[HSE06-D3(BJ)//r²SCAN+rVV10 with a ωB97M-V cluster correction] β-Si3N4(0001) with 6.0 NH2 and 6.0 NH per nm², etch step (*N)2(*NH)SiF + HF(g) + MeOH(g) → (*N)2SiF2···*NH2 + CH3OH(g) (HF adding across the Si-N back bond (to *NH), with MeOH as the proton's relay), 1.50 nm² cell (remark: not checked against measurements): co-adsorption energy of both molecules before reaction (negative if bound) = -1.43 eV, reaction energy (from the separated reactants to the separated products) = 0.21 eV, reaction energy (from the separated reactants to the adsorbed products, before desorption) = -0.42 eV, desorption energy of the gaseous product = 0.62 eV
[DFT-HSE06] cubic Y2O3, chlorine-for-oxygen substitution, charge -1, spin 1, about C1 symmetry, nucleus: Y with 6 O at 2.27 to 2.33 Å, 3.62 Å from the atom with the most spin: net spin on the atom (in its Voronoi cell) = 0.111 electrons, net s spin on the atom (in its PAW sphere) = 0.006 electrons, net p spin on the atom (in its PAW sphere) = 0.012 electrons, net d spin on the atom (in its PAW sphere) = 0.059 electrons, net f spin on the atom (in its PAW sphere) = 0.003 electrons
[r²SCAN+rVV10] amorphous InGaZnO4 with 6.9 OH per nm², band of the umbrella of CH3 bonded to Ga (2 modes per cell) at the reacting site before the step O-GaMe2* + H2O → O-GaMe(OH)* + CH4 (earlier: GaMe3 binds at O-H and loses Me as CH4), 1.2 nm² cell (remark: such values missed their lab check in r2SCAN+rVV10; one small patch, and a learned potential made the glass): harmonic wavenumber of the band's lowest mode = 1208 cm-1, harmonic wavenumber of the band's highest mode = 1222 cm-1
[DFT-r2SCAN] W substituting for Ru at the coincidence interface of RuAl(110) with Si-terminated 3C-SiC(111), solute occupying an Ru site 3.2 Å from the interface plane, one per 1.64 nm², surface cells matched 13:20, rotated by 16.1°, SiC strained 0.8% and -1.3% (remark: not checked against measurements; an idealized interface, with no sites tried inside the SiC; the host has moments that may be an artifact): segregation energy from a substitutional site in bulk RuAl (negative if bound) = 0.00 eV
[RPBE] single In adatom on the adsorbate-free W-terminated WC(0001) face (remark: the same calculation in r2SCAN+rVV10 missed its lab check on barriers): hopping diffusion barrier in the easiest direction = 0.039 eV
[r²SCAN+rVV10//rev-vdW-DF2] CH3CO adsorbed at 15.3 Si nm⁻² precoverage on the Ni-terminated δ-Ni2Si(100) surface (axes b<a<c), 1.05 nm² surface supercell (remark: the same calculation in rev-vdW-DF2 missed its lab check on clean surfaces; the surface itself rearranges): formation energy (against CH4(g), H2O(g) and H2(g)) = 1.54 eV, change in adsorption energy from the clean surface (positive if weaker) = -0.24 eV
[ωB97M-V//ωB97X-D3(BJ)] gas-phase dissociative electron attachment e⁻ + TiH(iPr)3 → Ti(iPr)3 + H⁻ (remark: not checked against measurements): thermochemical threshold energy at 0 K = 2.02 eV
[DFT-HSE06] monoclinic ZrO2 [P21/c], gallium-for-zirconium substitution adjacent to a chlorine-for-oxygen substitution, charge +1, spin 1/2, on the O site with 3 Zr at a mean 2.09 Å, about C1 symmetry, nucleus: O with 2 Zr at 2.05 to 2.11 Å and 1 O at 2.26 Å, with the most spin (remark: this charge is never the stable one): isotropic ¹⁷O hyperfine coupling a = -52.9 MHz, axial ¹⁷O hyperfine coupling b (A∥ = a + 2b) = -101 MHz, quadrupole coupling eQVzz/h of ¹⁷O = -11.3 MHz, field-gradient asymmetry η = 0.26, net spin on the atom (in its Voronoi cell) = 0.644 electrons, net s spin on the atom (in its PAW sphere) = 0.011 electrons
[HSE06+D3(BJ)//r²SCAN+rVV10] a single Bi adatom on diamond(111), with one H on each top C atom (remark: the same calculation in r2SCAN+rVV10 missed its lab check on metal adatoms): adsorption energy from the free atom (negative if bound) = -0.301 eV
[LAK on r²SCAN geometries] amorphous indium gallium zinc oxide with an atomic ratio of In:Ga:Zn = 4:1:1, O atom (bonded to 3 In; 2.85 Å from the defect) at an O vacancy holding one H (charge -1; as H on metal; the missing O was bonded to 4 In; nearest metals In at 1.6 Å, In at 2.0 Å, In at 2.3 Å, In at 2.7 Å and In at 3.8 Å) (remark: such values missed their lab check; a learned potential made the glass; it may ionize in a larger cell; metals trap two of the electrons, and in HSE06 such forms are almost never as stable as charge +1): quadrupole coupling C_Q of ¹⁷O = 4.15 MHz
[rev-vdW-DF2] *CH3CH(CH3)OH → *CH3CH(CH3)O + *H on CH2CHCH2*-precovered Ru(0001), 2.9 CH2CHCH2* nm⁻², 1.02 nm² surface supercell (remark: this method missed its lab check on clean surfaces' barriers; any barrier to entering the layer is left out): energy of the transition state relative to the gas-phase reactant = -0.22 eV
[RPBE] 2H-MoS2 [P63/mmc], N on S's site next to Re on Mo's site, 2H polytype, at the measured lattice, charge 0, Cs symmetry, local vibrational mode: the 2nd highest of 4: harmonic wavenumber = 545 cm-1
[PBEsol on r²SCAN geometries] Mo3Si [Pm-3n], ruthenium-for-silicon substitution (remark: not checked against measurements): solution energy (against bulk Ru and bulk Si) = 1.96 eV
[HSE06 on r²SCAN geometries] amorphous In-Ga oxide (In:Ga = 1:2), O atom (bonded to 1 In and 2 Ga; 2.51 Å from the defect) at an O vacancy (charge +2; the missing O was bonded to 1 In and 2 Ga; nearest metals Ga at 1.7 Å, Ga at 2.0 Å, In at 2.5 Å, Ga at 3.0 Å and Ga at 3.0 Å) (remark: such values missed their lab check; a learned potential made the glass): quadrupole coupling C_Q of ¹⁷O = 4.84 MHz
[RPBE//rev-vdW-DF2] the reaction AlH(CH3)2* → Al(CH3)2* + H* on Al-terminated Al3Ti(110) precovered with 8.6 CH3 per nm², 1.4 nm² cell (remark: this method puts whole depositions too far uphill; an adsorbed state may be short-lived; the layer rearranges into a lower form than its reference; the surface itself rearranges; the layer has a lower arrangement that the search missed; the layer is metastable): reaction energy (each species adsorbed separately) = 2.79 eV
[optB86b-vdW on r²SCAN geometries] ZrC [Fm-3m], Mg on Zr's site, rich limits set by the pure elements or spontaneous vacancies, ignoring other compounds (remark: not checked against measurements): solution energy (Zr-rich, Mg from bulk Mg) = 3.74 eV, solution energy (C-rich, Mg from bulk Mg) = 2.55 eV
[DFT-HSE06] luzonite-type Ga3AlAs4, hafnium-for-gallium substitution, ordered phase of the alloy: distance from the Hf atom to its nearest neighbour, As (charge +1) = 2.59 Å, displacement of the Hf atom from the lattice site (charge +1) = 0.02 Å, distance from the Hf atom to its nearest neighbour, As (charge 0) = 2.60 Å, displacement of the Hf atom from the lattice site (charge 0) = 0.02 Å
[ωB97M-V//r²SCAN+rVV10] MgO(s) [Fm-3m], etch reaction MgO(s) + 2 HCl(g) + PEt3(g) → MgCl2(PEt3)(g) + H2O(g) (remark: only r2SCAN+rVV10 has a lab check's verdict): overall reaction energy per atom removed = 0.26 eV
[PBE0-D3(BJ)/SMD//B3LYP-D4] acid hydrolysis of the Si–O bond in the SiO2 cluster model Si(OH)2F-OSi(OH)3 by aqueous H3O⁺, extra explicit waters: 4, etchant: 1 M, mechanism: associative (remark: this method missed its lab check; probably too high, as the hydronium must stay beside the bond): Gibbs energy barrier at 25 °C (largest rise from the reactants or any minimum reached first) = 63.7 kJ/mol, log10 of the Eyring rate per bond in s⁻¹ (25 °C, 1 mol/L of etchant) = 1.6
[DFT-PBEsol] hydroxylated (-111) surface of monoclinic HfO2 with 2.3 terminal OH/nm² and 2.3 bridging OH/nm², band of the bend of OH bonded to two Hf (the 3rd highest in wavenumber of 4 such; one mode per cell) at the reacting site after the step O-H* + Si(nPr)Cl3 → O-Si(nPr)Cl2* + HCl, 1.3 nm² supercell (remark: not checked against measurements; the product may have lower forms): infrared intensity (per cell, field normal to the surface) = 17 km/mol
[LAK on r²SCAN geometries] amorphous oxide of Ga and Zn in the atomic ratio 5:1, O atom (bonded to 2 Ga and 1 Zn; 2.96 Å from the defect) at an O vacancy (charge 0; the missing O was bonded to 3 Ga; nearest metals Ga at 1.6 Å, Ga at 1.6 Å, Ga at 2.9 Å, Zn at 3.7 Å and Ga at 3.7 Å) (remark: such values missed their lab check; a learned potential made the glass): quadrupole coupling C_Q of ¹⁷O = 4.75 MHz
[DD-PBE0 on HSE06 geometries] 4H-SiC [P63mc], vanadium-for-silicon substitution adjacent to an arsenic-for-silicon substitution, 4H polytype, charge 0, spin 1, on the hexagonal site of Si and the quasi-cubic site of Si, about Cs symmetry, nucleus: Si with 4 C at 1.85 to 1.91 Å, 3.01 Å from the atom with the most spin (remark: the isotropic part lacks core polarization): isotropic ²⁹Si hyperfine coupling a = -19.6 MHz, axial ²⁹Si hyperfine coupling b (A∥ = a + 2b) = -0.98 MHz
[detailed balance with unit sticking on r²SCAN+rVV10//rev-vdW-DF2] Si-terminated HfSi(210) slab with CH3Br adsorbed (bulk axes b < c < a) (remark: the same calculation in rev-vdW-DF2 missed its lab check on binding energies): log10 of the desorption rate constant in s⁻¹ (200 °C) = 5.9, log10 of the desorption rate constant in s⁻¹ (300 °C) = 7.5, log10 of the desorption rate constant in s⁻¹ (400 °C) = 8.5
[ωB97M-V/C-PCM//B3LYP-D4] aqueous cleavage of the In-O bond of In(OH)2(H2O)-OZn(OH)(H2O)2 (a cluster model of an oxide of In, Ga, Zn or Sn, such as IGZO or ITO) by acid hydrolysis with H3O⁺, explicit solvation by 3 extra waters, 1 molar etchant, hydrolytic mechanism (remark: this method missed its lab check; the metal has fewer neighbors than in many solids, so may react far more easily than its film; the metal may hold too few waters; ωB97M-V's barriers on metals are below measured ones; forms with a further bridge, which can be much lower, were left out): Gibbs energy barrier at 25 °C (largest rise from the reactants or any minimum reached first) = 38.7 kJ/mol, log10 of the Eyring rate per bond in s⁻¹ (25 °C, 1 mol/L of etchant) = 6.0
[DFT-r2SCAN] amorphous oxide of Ga and Zn in the atomic ratio 1:2, Zn atom (bonded to 4 O; 3.27 Å from the defect) at interstitial H (charge -1; as H on metal; nearest metals Ga at 1.6 Å, Ga at 2.4 Å, Zn at 3.0 Å, Zn at 3.2 Å and Zn at 3.3 Å) (remark: such values missed their lab check; a learned potential made the glass; usually not the lowest form at this charge; includes a lasting rearrangement of the glass; the sign means little, as η is near 1): quadrupole coupling C_Q of ⁶⁷Zn = -17.8 MHz, field-gradient asymmetry η = 0.95
[LC-ωPBE-D3(BJ)/SMD//B3LYP-D4] edge-site SiHF-Si bond of a Si10 cluster model of H-terminated Si(100), oxidized in water by a H2O2 + NH3 mixture, multi-step oxidation pathway, 3 extra explicit waters, 1 mol L⁻¹ pre-associated etchant (remark: this method missed its lab check): Gibbs energy of the reactant complex relative to the separated reactants (25 °C) = 25.8 kJ/mol, Gibbs energy of the intermediate relative to the separated reactants (adduct, 25 °C) = 3.9 kJ/mol, Gibbs energy of the second transition state relative to the separated reactants (Si-O forms, Si-Si breaks, O-O breaks and H transfer, 25 °C) = 42.8 kJ/mol, Gibbs energy of the product complex relative to the separated reactants (25 °C) = -495.5 kJ/mol
[DFT-HSE06] H_i defect in amorphous In-Mg-Zn oxide, cation ratio In:Mg:Zn = 3:1:2, average over sites (remark: a learned potential made the glass; not checked against measurements; the RPA puts such levels lower in energy): transition level below conduction band (+1/-1, counting only the hydride at -1) = -1.01 eV
[DFT-r2SCAN] amorphous oxide of In and Ga in the atomic ratio 2:1, O atom (bonded to 2 In and 1 Ga; to 3 In and 1 Ga without the defect; 2.61 Å from the defect) at interstitial H (charge -1; as a hydroxyl; nearest metals Ga at 2.4 Å, In at 2.5 Å, In at 2.7 Å, In at 2.7 Å and In at 2.8 Å) (remark: not checked against measurements; a learned potential made the glass; metals trap two of the electrons, and in HSE06 such forms are almost never as stable as charge +1; without the cell's charged background, about 0.2 eV higher per unit of positive charge; with the core hole its sign may differ): initial-state O 1s binding-energy shift (relative to its element's mean in the defect-free film) = -0.06 eV, initial-state O 1s binding-energy shift (relative to the same atom without the defect) = -0.18 eV
[r²SCAN+rVV10] α-Al2O3(0001) (hydroxylated, bridging OH: 15.3 nm⁻²), gain peak (mostly the symmetric C-H stretch of CH2 bonded to C and Si) in the infrared difference spectrum (after less before, reacting groups only, field normal to the surface, 20 cm-1 line width) of the step O-H* + Si(nPr)Cl3 → O-Si(nPr)Cl2* + HCl, 1.4 nm² supercell (remark: such values missed their lab check in r2SCAN+rVV10; the product may have lower forms): harmonic wavenumber = 3015 cm-1
[DFT-r2SCAN] B-Ta2O5 [C2/c], platinum-for-tantalum substitution: distance from the Pt atom to its nearest neighbour, O (charge -5) = 1.96 Å, displacement of the Pt atom from the lattice site (charge -5) = 1.18 Å
[HSE06 ΔSCF] monoclinic-phase (001) HfO2 on top of a-SiO2, Hf atom (bonded to 5 O at 1.93 to 2.28 Å; 2.0 Å from the defect's centre; 1.2 Å into the monoclinic HfO2 from the interface) at an O vacancy (charge 0; 2.5 Å into the monoclinic HfO2 from the interface) in a stack (remark: atoms' shifts narrowly missed their lab check; one small model of the interface; the frozen core made Hf's shifts 21% too large in test molecules): core-level Hf 4f binding-energy shift (relative to the same atom without the defect) = -0.68 eV
[DFT-HSE06] V_Ga near the interface of Al2SiO5 with the (0001) face of GaN, depth 0.8 Å in GaN, interface 1 = Ga-polar (0001) GaN meeting Al2SiO5, 3 N + 1 O nearest neighbours (remark: one site in one model; a metastable level; the defect moves or rebonds away from this site; includes a wider rearrangement of the stack; not converged with the cell's size; a broken-symmetry spin state; this method missed its lab check): transition level above valence band of GaN (+3/0) = 1.37 eV